DFT results

G0W0@r2SCAN (with r2SCAN's spin-orbit coupling added) run on TlAgPbAs2S5 [P-1] finished: calculated least direct gap by G0W0 with spin-orbit coupling = 2.39 eV, calculated excess of the least direct gap over the band gap by G0W0 with spin-orbit coupling = 0.22 eV
G0W0@r2SCAN (with r2SCAN's spin-orbit coupling added) run on SnRhS [P21/c, #14] finished: calculated least direct gap by G0W0 with spin-orbit coupling = 0.81 eV, calculated excess of the least direct gap over the band gap by G0W0 with spin-orbit coupling = 0.23 eV